Simulation summary

r2SCAN+rVV10//rev-vdW-DF2 gives OH adsorbed on the O-precovered (12.1 nm⁻²), Si-terminated (112) surface of tetragonal MoSi2 (1.24 nm² cell) (remark: the same calculation in rev-vdW-DF2 missed its lab check on clean surfaces; the surface itself rearranges; the layer rearranges into a higher form than its reference, and a lower one may exist; the layer has a lower arrangement that the search missed; may include a further rebuilding of the surface) a formation energy ΔE_f with respect to gaseous H2O and H2 of -2.01 eV and a ΔΔE_ads vs. clean surface (positive = weaker binding) of -0.54 eV.

rev-vdW-DF2 predicts that CHNH2 adsorbed on CoSi2(110) exposing both Co and Si atoms (remark: this method missed its lab check) has a formation energy taking CH4(g), NH3(g) and H2(g) as reference states of 0.77 eV.

HSE06 (relaxed in HSE06) predicts that amorphous gallium zinc oxide (Ga:Zn = 5:1 in atomic ratio) with interstitial fluorine (at a site where it rests at charge -1 as a fluoride ion, with F bonded to Ga at 1.96 Å, Zn at 2.04 Å, Fermi level at the conduction band minimum, against ½F2) (remark: a learned potential made the glass; not checked against measurements; one site in one model) has an E^f (q = -1) of -3.69 eV.

HSE06 (relaxed in HSE06) predicts that interstitial oxygen in amorphous InGaZnO4 quenched at 270 K/ps (at a site where it rests at charge 0 as a peroxide ion, with O bonded to In at 2.17 Å, In at 2.23 Å, In at 2.24 Å, and O bonded to Ga at 1.90 Å, In at 2.25 Å, Fermi level at the conduction band minimum, against ½O2) (remark: a learned potential made the glass; not checked against measurements, and a related check on crystals missed; one site in one model) has an E^f (q = 0) of 0.95 eV and an E^f (q = -2) of -1.24 eV.

optB88-vdW//rev-vdW-DF2 predicts that H atom adsorbed on Rh(111) at a C precoverage of 4.0 nm⁻² (1.01 nm² cell) (remark: the same calculation in rev-vdW-DF2 missed its lab check on clean surfaces) has a formation energy relative to H2(g) of -0.35 eV and a ΔΔE_ads vs. clean surface (positive = weaker binding) of 0.11 eV.

optB88-vdW//rev-vdW-DF2 gives Al(EtCp)(CH3) adsorbed on Al/Ni-terminated NiAl(110) (remark: the same calculation in rev-vdW-DF2 missed its lab check) a formation energy referenced to solid Al and gas-phase CH4 and H2 of 5.97 eV.

DFT-HSE06 gives oxygen vacancy in 4:2:3 amorphous In-Ga-Zn oxide (In:Ga:Zn cation ratio) (mean over 5 sites with 1 In + 1 Ga + 1 Zn around the O site, Fermi level at the conduction band minimum, against ½O2) (remark: a learned potential made the glass; not checked against measurements; some of its traps are shallow in r2SCAN, and may ionise in a larger cell) an E^f (q = 0) of 3.47 eV.

rev-vdW-DF2 predicts that Ti(CH3C(CH2)CH3)Br3 adsorbed on Al-terminated γ-TiAl(110) (remark: this method missed its lab check; some starts fell apart, so it may be short-lived) has a formation energy (reference phases: Ti(s), HBr(g), CH4(g), H2(g)) of -2.71 eV.

r2SCAN+rVV10//rev-vdW-DF2 gives SiHBr adsorbed on Si-terminated tetragonal WSi2(112) (remark: the same calculation in rev-vdW-DF2 missed its lab check; the surface itself rearranges) a formation energy taking SiH4(g), HBr(g) and H2(g) as reference states of -1.70 eV.

DFT-r2SCAN gives interstitial H near the interface of amorphous Al2O3 on amorphous SiO2 (2.1 Å into the amorphous Al2O3 from interface 1, bonded to 1 O at charge +1, bonded to 2 Al at charge -1, Fermi level at the VBM of amorphous Al2O3, against H2 molecules) (remark: one site in one model; not checked against measurements) a defect formation energy E_f for q = 0 of 2.42 eV.

optB88-vdW//rev-vdW-DF2 predicts that CH3C(CH)CH adsorbed on RhAl(110) exposing both Al and Rh atoms (remark: the same calculation in rev-vdW-DF2 missed its lab check) has a formation energy ΔE_f with respect to gaseous CH4 and H2 of 4.18 eV.

DFT-HSE06 predicts that O at an interstitial site in amorphous In-Ga-Zn oxide (In:Ga:Zn = 3:2:1 at. ratio) (at a site where it rests at charge 0 as a peroxide ion, with O bonded to Ga at 1.89 Å, Ga at 2.06 Å, and O bonded to Ga at 2.08 Å, In at 2.15 Å, In at 2.34 Å, Fermi level at the conduction band minimum, against ½O2) (remark: a learned potential made the glass; not checked against measurements, and a related check on crystals missed; one site in one model) has an E^f (q = 0) of 0.94 eV and an E^f (q = -2) of -0.36 eV.

RPBE//rev-vdW-DF2 gives Co(CH3C(O)CHC(CH2)O)(acac)2 adsorbed on Co/Si-terminated CoSi(100) (acac: acetylacetonate) (remark: the same calculation in rev-vdW-DF2 missed its lab check) a formation energy (reference phases: Co(s), CH4(g), H2O(g), H2(g)) of 19.90 eV.

r2SCAN+rVV10//rev-vdW-DF2 predicts that CH2C(CH2)CH2O adsorbed on Ru(10-11) (remark: the same calculation in rev-vdW-DF2 missed its lab check) has a formation energy taking CH4(g), H2O(g) and H2(g) as reference states of 2.55 eV.

DFT-r2SCAN gives amorphous indium zinc oxide (In:Zn = 1:3 in atomic ratio) with interstitial oxygen (at a site where it rests at charge 0 as a peroxide ion, with O bonded to Zn at 1.99 Å, In at 2.20 Å, In at 2.52 Å, and O bonded to Zn at 1.95 Å, In at 2.14 Å, Fermi level at the conduction band minimum, against ½O2) (remark: a learned potential made the glass; not checked against measurements, and a related check on crystals missed; one site in one model) an E^f (q = 0) of 0.73 eV and an E^f (q = -2) of 0.15 eV.

DFT-r2SCAN gives near-interface N vacancy in Si4O5N2/Si(001) (1.9 Å into the amorphous Si4O5N2 from interface 2, at a site bonded to 3 Si, Fermi level at the VBM of Si, against N2 molecules) (remark: one site in one model; the defect moves or rebonds away from this site; not checked against measurements) a defect formation energy E_f for q = +1 of 3.37 eV.

DFT-HSE06 predicts that N_O in amorphous In-Ga oxide (In:Ga = 1:5) (at an O site originally bonded to Ga at 1.85 Å, Ga at 1.90 Å, Ga at 1.91 Å, Fermi level at the conduction band minimum, against ½N2 and ½O2) (remark: a learned potential made the glass; not checked against measurements, and a related check on crystals missed; a single hole may be bound too weakly; one site in one model) has an E^f (q = 0) of 4.42 eV.

rev-vdW-DF2 gives SiCl2N(C(CH3)(NCH3))(CH3) adsorbed on Ru/Si-terminated CsCl-type RuSi(110) (remark: this method missed its lab check) a formation energy against CH4(g), NH3(g), SiH4(g), HCl(g) and H2(g) of 0.28 eV.

RPBE//rev-vdW-DF2 predicts that Ti(CH3CH(CH3)OH)(NH) on the mixed N/Ti termination of TiN(100) (remark: the same calculation in rev-vdW-DF2 missed its lab check) has a ΔE_f (vs. Ti(s), CH4(g), H2O(g), NH3(g), H2(g)) of 3.18 eV.

optB88-vdW//rev-vdW-DF2 gives CCHC(O)CCHC_ads on molybdenum (110) (remark: the same calculation in rev-vdW-DF2 missed its lab check) a formation energy taking CH4(g), H2O(g) and H2(g) as reference states of 5.28 eV.

RPBE//rev-vdW-DF2 gives CH3N(CH)CHCN(CH3)CH3_ads on cobalt (0001) (remark: the same calculation in rev-vdW-DF2 missed its lab check) a formation energy taking CH4(g), NH3(g) and H2(g) as reference states of 9.46 eV.

DFT-r2SCAN predicts that one added water molecule (whole or as two hydroxyls) in amorphous In-Zn oxide (In:Zn = 2:1) (at a site beside a void where it rests at charge 0 as two hydroxyls, with O bonded to In at 2.20 Å, In at 2.31 Å, In at 2.40 Å, and O bonded to Zn at 2.02 Å, In at 2.26 Å, Fermi level at the conduction band minimum, against water vapour) (remark: a learned potential made the glass; not checked against measurements, and a related check on crystals missed; without dispersion; one site in one model) has an E^f (q = 0) of -1.52 eV.

DD-PBE0 predicts that F at an interstitial site in amorphous In-Ga-Zn oxide (In:Ga:Zn = 1:3:2 at. ratio) (at a site where it rests at charge -1 as a fluoride ion, with F bonded to Ga at 2.01 Å, Zn at 2.10 Å, Fermi level at the conduction band minimum, against ½F2) (remark: a learned potential made the glass; not checked against measurements; one site in one model) has an E^f (q = -1) of -3.63 eV.

rev-vdW-DF2 gives cyclo[CH2CH2CH2CH2CH] adsorbed on Si-terminated TaSi2(10-12) (remark: this method missed its lab check) a formation energy ΔE_f with respect to gaseous CH4 and H2 of 3.16 eV.